HSE06 (relaxed in HSE06) predicts that molecular N$_{2}$ trapped interstitially in an amorphous In/Ga/Zn oxide, In:Ga:Zn = 2:1:3 (site: beside a void, form at q = 0: N$_{2}$ molecule, metal bonds: none on either N, E$_{C}$ − E$_{F}$ = 0 eV, reference: N$_{2}$(g)) (remark: a learned potential made the glass; not checked against measurements; without dispersion; one site in one model) has an energy required to form the defect in charge state 0 of 0.91 eV.

RPBE predicts that an isolated Ir adatom at the A-type step (square microfacet) of Co(0001) (remark: the same calculation in r2SCAN+rVV10 missed its lab check on metal adatoms) has an adsorption energy at the base of the step, with respect to an isolated atom (negative means binding) of -6.011 eV.

harmonic transition-state theory on rev-vdW-DF2 gives CH$_{3}$CH$_{2}$CH$_{3}$(ads) → CH$_{3}$CH$_{2}$CH$_{2}$(ads) + H(ads) on the Rh(211) surface (remark: this method missed its lab check on barriers) a decadic logarithm of the forward rate coefficient in s⁻¹ at 200 °C of 9.0, a decadic logarithm of the forward rate coefficient in s⁻¹ at 300 °C of 9.7, a decadic logarithm of the forward rate coefficient in s⁻¹ at 400 °C of 10.2, a log10(k$_{rev}$/s⁻¹) at 300 °C, per site at unit coverages of 6.6 and a common logarithm of the reaction probability per molecule striking the surface from the gas at 300 °C of -1.6.

optB88-vdW//PBE0-D3(BJ) gives the gas-phase reaction Co(EtCp)2 → Co(EtCp) + EtCp (remark: not checked against measurements; a ground state's spin is unsure) a Δ$_{r}$H(298 K) of 396.9 kJ/mol.

HISS predicts that a N-on-Al antisite (N$_\text{Al}$) in w-aluminum nitride (μ$_{tot}$(q = 0) = 0 μB, μ$_{tot}$(q = -1) = 1 μB, q = -1 in a metastable atomic configuration) (remark: this method missed its lab check) has an acceptor ionization energy (0/-1) of 3.41 eV and a trap depth E$_{c}$ − E$_{t}$ (0/-1) of 3.20 eV.

transition-state theory on HSE06-D3(BJ)//r2SCAN+rVV10 gives the reaction OH* + CF3COOH → O2CCF3* + H2O on methylated amorphous SiO$_{2}$ with 2.8 Si-CH$_{3}$/nm² and 1.4 OH/nm² (model of SiOCH) (lateral cell area 1.45 nm², under 10 Pa of gas) (remark: not checked against measurements; one patch of a glass that a learned potential made; the slab may have a lower form) an Arrhenius activation energy for desorption of the gaseous product at 250 °C of 0.21 eV and a log10 of the desorption rate constant of the gaseous product in s⁻¹ at 250 °C of 12.8.

LDA gives polar orthorhombic (Pca21) HfO2 with Cr on 6.25% of the cation sites and compensating vacancies on 1.56% of the O sites (stress-free, one quasi-random Hf30Cr2O63 cell) a mean strain-clamped static permittivity, electronic plus ionic of 20.8, an ε$_{a}$ at fixed strain (static, long axis) of 18.7, an ε$_{b}$ at fixed strain (static) of 22.7 and a static k value along the polar c axis at fixed strain of 20.8.

r2SCAN+rVV10 on rescaled rev-vdW-DF2 geometries predicts that Ir in place of one Al atom 2.5 Å below the Al/Sc-terminated Al3Sc(111) surface (remark: the same calculation in rev-vdW-DF2 missed its lab check on pure metals) has a substitutional formation energy E$_{form}$ (Ir supplied by solid iridium, Al removed to solid aluminum) of -0.94 eV and a seg. energy (ref. like site at depth 4.9 Å, negative favors this site) of 0.11 eV.

PBE0-D3(BJ) gives gaseous ZnMe2(CO) a shortest Zn-C distance, centre to ligand of 1.929 Å, an upper end of the range of central Zn to ligand C distances of 3.172 Å, a q$_{IAO}$ of the central Zn of 1.18 e and a Bader charge of the central Zn atom of 0.83 e.

r2SCAN with semicore states gives a Zn atom (bonded to 6 O at 2.04 to 2.25 Å) in amorphous In-Ga-Zn oxide (In:Ga:Zn = 1:1:2) (defect-free, quenched sample 3) (remark: such values missed their lab check; a learned potential made the glass) a ⁶⁷Zn NQCC (C_Q) of 8.0 MHz.

r2SCAN gives W-site In (In$_\text{W}$) in tungsten(VI) oxide (P2$_{1}$/c) a number of unpaired electrons in the +1 charge state of 0.0, a number of unpaired electrons in the 0 charge state of 1, a number of unpaired electrons in the -1 charge state of 0.0 and a number of unpaired electrons in the -3 charge state of 0.0.

B2GP-PLYP-D3(BJ)//ωB97X-D3(BJ) predicts that the gas-phase DEA reaction MoClBr + e⁻ → MoBr + Cl⁻ (remark: not checked against measurements) has a thermodynamic threshold energy at 0 K of 0.41 eV.

r2SCAN+rVV10 predicts that a surface Ni atom (bonded to H and 5 Si, and to Si of the adsorbate; 0.2 Å above the adsorbate-free surface's top heavy atom) beside intact adsorbed trisilylamine on bare Pnma-NiSi(010) (shortest cell edge along b) (surface concentration Γ = 0.89 nm⁻²) (remark: the thin slab distorts; the surface is metastable, as it has a lower form; partly dissociated, with a bond stretched by over 18%; at best metastable, as a reacted form is lower) has a bonded Ni–H distance of 1.59 Å, a shortest Ni–Si bond length of 2.31 Å, a maximum Ni–Si bond length of 2.73 Å and a nickel–silicon bond distance to the adsorbate of 2.31 Å.

rev-vdW-DF2 gives the reaction CH3C(C)C(CH2)(CH3)O* → CH3C(C)C(CH)(CH3)O* + H* on Ru(0001) (remark: this method missed its lab check) an energy barrier for the surface reaction from the adsorbed initial state of 0.59 eV.

a collision-limit estimate on r2SCAN-D4//PBE0-D3(BJ) predicts that the gas-phase reaction GeCl3(NHEt) → GeCl3 + NHEt (remark: not checked against measurements) has a log10 k$_{∞}$ (s⁻¹), upper bound, 200 °C of -13.2, a log10 k$_{∞}$ (s⁻¹), upper bound, 300 °C of -7.5 and a log10 k$_{∞}$ (s⁻¹), upper bound, 400 °C of -3.5.

r2SCAN + T-matrix and Boltzmann transport gives N-site C (C$_\text{N}$) in cubic boron nitride (q = -1, n$_{def}$ = 1 × 10²⁰ cm⁻³, no scattering by free carriers) (remark: this method missed its lab check on dopants that give free carriers) a lattice thermal conductivity κ$_{L}$ at 300 K in the mass-only approximation for defect scattering of 808 W/m·K.

PW6B95-D3(BJ)//ωB97X-D3(BJ) gives RhCl3 + SiCl3 → RhCl2 + SiCl4 (abstraction, gas phase) (remark: the same calculation in ωB97M-V missed its lab check on activation energies; a ground state's spin is unsure) an activation enthalpy at 298 K relative to the separated reactants on the doublet surface of -39.1 kJ/mol.

rev-vdW-DF2 predicts that N in place of one Si atom in the top plane of the Co/Si-terminated CoSi(100) surface (N relaxes off the site) has a height of the nitrogen atom over the uppermost atoms of the pristine surface of 0.34 Å, a N offset from the lattice site of 0.96 Å, a shortest N–Co distance of 1.81 Å, a Bader charge of the nitrogen atom of -0.81 e and a largest atomic displacement in the host lattice of 0.54 Å.

HISS gives W in an interstitial position (W$_\text{i}$) in zinc blende SiGe (F-43m) (ordered alloy, total magnetic moment 1 μB for q = +1 and 0 μB for q = 0) (remark: other motions may carry the capture; such barriers missed their lab check, and real ones can be far lower) a Marcus electron-capture barrier, q = +1 of 1.32 eV.

r2SCAN predicts that substitutional Co on Si sites at the CoSi(001)/TiN(111) interface (B20 CoSi, Ti-terminated TiN) (Si-site antisite 1.1 Å from the interface, one per 1.15 nm², 6:15 cell match, 0° rotation, TiN strain 1.5% and -2.4%) (remark: not checked against measurements; an idealized interface, with no sites tried inside the TiN; the host has moments that may be an artifact; the interface was relaxed in a higher electronic state) has an E$_{seg}$ relative to a substitutional site in bulk CoSi (negative if bound) of -0.68 eV.

r2SCAN predicts that the metal atom (of those within 4 Å) whose 1s level changes most at interstitial H (charge +1) in a-InGaZnO$_{4}$ (cooling rate 3 K/ps) (remark: such values missed their lab check; a learned potential made the glass; some sites include a lasting rearrangement of the glass) has an average absolute value of e²qQ/h (C_Q) for ⁷¹Ga at 5 such sites occupied by gallium of 15.6 MHz, a minimum magnitude of C_Q(⁷¹Ga) over 5 such Ga sites of 3.2 MHz, an absolute ⁷¹Ga C_Q (highest of 5 sites where that metal is Ga) of 33.1 MHz and a 1σ variability of the ⁷¹Ga QCC magnitude (C_Q) among 5 Ga sites of 11.3 MHz.

r2SCAN+rVV10 predicts that the reaction Si-C + HBr → Si-Br + H-C of one molecule with one Si-C bond in amorphous hydrogenated silicon carbonitride (a-SiCN:H) containing 39 at.% hydrogen (Si$_{36}$N$_{22}$C$_{28}$H$_{54}$ model) (scission of one 1.92 Å bond chosen for its low-lying transition state, with 2 N and 2 C around the attacked silicon and 1 H and 3 Si around the leaving carbon, whose other bonds lie 93°, 102° and 146° from it) (remark: barely checked against measurements; the glass is a bond-switching model; probably about 0.2 eV too low, to judge by coupled cluster on molecules; the highest of 2 saddles) has a transition-state energy relative to the gas-phase molecule and pristine glass of -0.20 eV and an activation barrier ΔE‡ referenced to the molecule's most stable precursor state at the bond of 0.32 eV.

transition-state theory on PBE0-D3(BJ) predicts that the gas-phase reaction BCl3 + NH3 → BCl2(NH2) + HCl (remark: not checked against measurements; the barrier from the reactants' complex may be much higher) has a log10 of the pseudo-first-order rate coefficient (s⁻¹) at 200 °C under 100 Pa of the co-reactant of 2.0, a log10 of the pseudo-first-order rate coefficient (s⁻¹) at 300 °C under 100 Pa of the co-reactant of 2.1 and a log10 of the pseudo-first-order rate coefficient (s⁻¹) at 400 °C under 100 Pa of the co-reactant of 2.3.

DD-RSH-CAM predicts that B on Se's site in α-GeSe (Pnma) (remark: this charge state isn't settled) has a B–Se nearest-neighbour bond length for charge +3 of 1.98 Å, a magnitude of the B displacement from its lattice site for defect charge +3 of 1.56 Å, a B–Ge nearest-neighbour bond length for charge 0 of 2.12 Å, a magnitude of the B displacement from its lattice site for defect charge 0 of 1.12 Å, a B–Ge nearest-neighbour bond length for charge -2 of 2.10 Å and a magnitude of the B displacement from its lattice site for defect charge -2 of 0.31 Å.

rev-vdW-DF2 gives adsorbed Ir(C$_{2}$H$_{4}$) on Ir(111) with preadsorbed I at 3.9 atoms/nm² (slab area 1.03 × 10⁻¹⁴ cm² per cell) a Bader charge on the adsorbate (net) of 0.01 e, a Δφ on adsorption of 0.02 eV and a highest harmonic wavenumber of the adsorbate of 3101 cm-1.

LAK on r2SCAN geometries gives an O vacancy (charge +1; the missing O was bonded to 2 Ga and 1 Zn; nearest metals Ga at 1.5 Å, Ga at 1.6 Å, Zn at 3.0 Å, Zn at 3.1 Å and Zn at 3.5 Å) in amorphous indium gallium zinc oxide with an atomic ratio of In:Ga:Zn = 1:3:6 (remark: not checked against measurements; a learned potential made the glass; this form is never the stable one in HSE06) a standard deviation σ of the entire In, Ga and H hyperfine pattern in ESR of 67.0 mT, a standard deviation of the full EPR spectrum due to In, Ga and H hyperfine splittings excluding the largest-contributing nucleus of 28.4 mT and a participation ratio (PR) of the spin density as a fraction of a roughly 150-atom cell of 0.056.

rev-vdW-DF2//r2SCAN+rVV10 gives MoCl5 adsorbed on a full inhibitor layer of diethyl disulfide (bound by Et2S2 → 2 C2H5S*; 2.6 per nm²) on clean (110) surface of molybdenum (1.54 nm² of surface per supercell) (remark: not checked against measurements; the adsorbed precursor is ionized, so this holds only at about one per cell) an adsorption energy of the intact molecule, negative when bound of -1.97 eV.

RPBE on r2SCAN+rVV10 geometries predicts that single Ag atom on suspended single-layer 1T-PtS$_{2}$ with one V_S in the top face (remark: the same calculation in r2SCAN+rVV10 missed its lab check) has a −ΔE$_{ads}$ at the most stable site, relative to the free atom of 1.50 eV, an energy at the penetration transition state, referenced to the free atom of 1.25 eV, a lowest-energy-site energy with respect to an adatom on the pristine monolayer of -0.98 eV and an energy of the penetration transition state referenced to the adatom on the pristine sheet of 1.78 eV.

r2SCAN gives a Ga atom (bonded to 5 O; 3.18 Å from the defect) at interstitial H (charge -1; as H on metal; nearest metals In at 1.9 Å, In at 2.0 Å, Zn at 2.8 Å, In at 2.9 Å and Ga at 3.2 Å) in amorphous indium gallium zinc oxide with an atomic ratio of In:Ga:Zn = 1:4:1 (remark: not checked against measurements; a learned potential made the glass; usually not the lowest form at this charge; without the cell's charged background, about 0.2 eV higher per unit of positive charge; with the core hole its sign may differ) an initial-state chemical shift of the Ga 1s binding energy from its mean in the defect-free film of -0.31 eV and an initial-state Ga 1s core-level shift (CLS) from the same atom's binding energy in the pristine structure of -0.55 eV.

LAK gives MgZn2-type BaMg$_{2}$ (cell and coordinates from the r²SCAN meta-GGA) a ⟨v$_{F}$⟩ of 4.27 ×10⁵ m/s.

ωB97M(2)//PBE0-D3(BJ) gives the gas-phase reaction AlCl3 + H2S → AlCl2(SH) + HCl (remark: not checked against measurements) a ΔH$_{rxn}$ at 298 K of 40.4 kJ/mol.

LAK on r2SCAN geometries gives an O atom (bonded to 2 Ga and 1 Zn; 2.52 Å from the defect) at an O vacancy holding one H (charge -1; as H on metal; the missing O was bonded to 1 In and 2 Ga; nearest metals Ga at 1.5 Å, Ga at 1.7 Å, In at 2.7 Å, Zn at 3.1 Å and In at 3.5 Å) in amorphous indium gallium zinc oxide with an atomic ratio of In:Ga:Zn = 1:3:2 (remark: such values missed their lab check; a learned potential made the glass; metals trap two of the electrons, and in HSE06 such forms are almost never as stable as charge +1) a C_Q(¹⁷O) of 4.99 MHz.